First-principles data

MnBPO4(OH)2 (P3121); r2SCAN+U; elastic modulus c11: 151 GPa; elastic modulus c12: 54.2 GPa; elastic modulus c13: 57.1 GPa; elastic modulus c33: 159 GPa; elastic modulus c44: 34.4 GPa; elastic modulus c14: -0.7 GPa
KAlTe2 (I4/mcm); r2SCAN+rVV10; elastic modulus c11: 38.0 GPa; elastic modulus c12: 15.1 GPa; elastic modulus c13: 10.8 GPa; elastic modulus c33: 69.2 GPa; elastic modulus c44: 16.2 GPa; elastic modulus c66: 14.1 GPa
V4Mo2O13 (P1); r2SCAN+U; elastic modulus c44: 45.1 GPa; elastic modulus c55: 43.9 GPa; elastic modulus c66: 65.3 GPa; elastic modulus c14: -2.5 GPa; elastic modulus c15: -7.7 GPa; elastic modulus c16: 14.3 GPa
BaMoF6 (P-1); r2SCAN+U; elastic modulus c45: 4.6 GPa; elastic modulus c46: 3.6 GPa; elastic modulus c56: 5.1 GPa
ErPtGe (Pnma); r²SCAN; elastic modulus c11: 200 GPa; elastic modulus c12: 70.8 GPa; elastic modulus c13: 82.6 GPa; elastic modulus c22: 242 GPa; elastic modulus c23: 142 GPa; elastic modulus c33: 231 GPa
Sr3Ca2(PO4)3F (P1); r²SCAN; elastic modulus c45: -0.7 GPa; elastic modulus c46: 0.0 GPa; elastic modulus c56: 1.2 GPa
ZrZnInAl (Pmmm); r²SCAN; elastic modulus c44: 75.5 GPa; elastic modulus c55: 73.1 GPa; elastic modulus c66: 65.0 GPa
Hf3Zr3MnTe2 (P-62m); r²SCAN; elastic modulus c11: 194 GPa; elastic modulus c12: 95.6 GPa; elastic modulus c13: 84.2 GPa; elastic modulus c33: 139 GPa; elastic modulus c44: 78.4 GPa
MgHf3Ru2 (P4/mmm); r²SCAN; elastic modulus c11: 302 GPa; elastic modulus c12: 81.6 GPa; elastic modulus c13: 90.6 GPa; elastic modulus c33: 154 GPa; elastic modulus c44: 82.1 GPa; elastic modulus c66: 80.7 GPa
BaSr2Zn6Al3 (P4/mmm); r²SCAN; elastic modulus c11: 95.2 GPa; elastic modulus c12: 14.3 GPa; elastic modulus c13: 29.2 GPa; elastic modulus c33: 65.7 GPa; elastic modulus c44: 36.7 GPa; elastic modulus c66: 27.7 GPa
SrThP2S8 (P42/mbc); r2SCAN+rVV10; elastic modulus c11: 49.4 GPa; elastic modulus c12: 21.3 GPa; elastic modulus c13: 23.9 GPa; elastic modulus c33: 82.1 GPa; elastic modulus c44: 17.8 GPa; elastic modulus c66: 14.5 GPa
Y2Sc4Te9 (P-3c1); r2SCAN+rVV10; elastic modulus c11: 76.7 GPa; elastic modulus c12: 35.8 GPa; elastic modulus c13: 40.7 GPa; elastic modulus c33: 83.5 GPa; elastic modulus c44: 29.4 GPa; elastic modulus c14: -5.4 GPa
Ni3P (Pnma); r²SCAN; elastic modulus c11: 281 GPa; elastic modulus c12: 173 GPa; elastic modulus c13: 195 GPa; elastic modulus c22: 344 GPa; elastic modulus c23: 157 GPa; elastic modulus c33: 269 GPa
silver tetrafluoroaurate (AgAuF4) (C2/c); r2SCAN+rVV10; elastic modulus c44: 31.9 GPa; elastic modulus c55: 14.6 GPa; elastic modulus c66: 9.1 GPa; elastic modulus c15: 13.0 GPa; elastic modulus c25: 14.8 GPa; elastic modulus c35: 7.0 GPa
molybdenum diphosphide (MoP2) (Cmc21); r²SCAN; elastic modulus c44: 156 GPa; elastic modulus c55: 154 GPa; elastic modulus c66: 126 GPa
BaRu2Ga2B (P4/mmm); r²SCAN; elastic modulus c11: 286 GPa; elastic modulus c12: 71.7 GPa; elastic modulus c13: 33.9 GPa; elastic modulus c33: 93.6 GPa; elastic modulus c44: 63.0 GPa; elastic modulus c66: 82.8 GPa